r2SCAN predicts that LuZrF7 (P21, no. 4) has an average partial charge on lutetium by Bader partitioning of 2.42 e, an average partial charge on zirconium by Bader partitioning of 2.91 e and an average partial charge on fluorine by Bader partitioning of -0.76 e.